Computed values

formula; space group; system; theory; result
Fe₅B₆; Cmmm; u: 6.6, j: 0.41, double counting: fixed, bands: pbesol, kelvin: 600; PBEsol+DMFT at 600 K with U = 6.6 eV, J = 0.41 eV and a fixed double counting, paramagnetic; "DMFT gap in the paramagnetic phase 0.0 eV; DMFT quasiparticle mass enhancement m*/m_b 1.70; γ_DMFT per f.u. 58.4 mJ/(mol K²); maximum persistent local magnetic moment along one axis in the paramagnetic state (DMFT) 0.54 Bohr magnetons; largest DMFT instantaneous on-site magnetic moment (z component) 1.67 Bohr magnetons"
Sc5AlSe4; I4/m; (310) surface; r2SCAN; E_surf 0.6 J/m2
CuSbTe; Pbcn; -; r2SCAN; atomic volume 28 A^3/atom
ZnNi₃Y₄; Pmm2; -; r²SCAN+DMFT at 600 K with a fixed double counting, paramagnetic; "DMFT gap in the paramagnetic phase 0.0 eV; DMFT quasiparticle mass enhancement m*/m_b 1.05; γ_DMFT per f.u. 12.7 mJ/(mol K²); largest DMFT instantaneous on-site magnetic moment (z component) 0.97 Bohr magnetons; maximum persistent local magnetic moment along one axis in the paramagnetic state (DMFT) 0.04 Bohr magnetons"
Fe2Ni3; C2/m; -; r2SCAN; mass of S taken up in step 1 relative to initial sample mass 11.1 %
Ag₃AsS₄; Pmn2₁; -; HSE06; calculated minimum direct band gap 1.75 eV
GaSbO₄; I4₁md; -; r2SCAN; magnetic moment per atom 0.0 μB per atom
CoTi₅; Cmcm; -; r2SCAN; "density 5.19 g/cm^3; energy relative to the most stable decomposition products 93 meV atom⁻¹; cohesive energy 4.73 eV per atom; electronic density of states at the Fermi level N(E_F) 1.09 per eV per atom"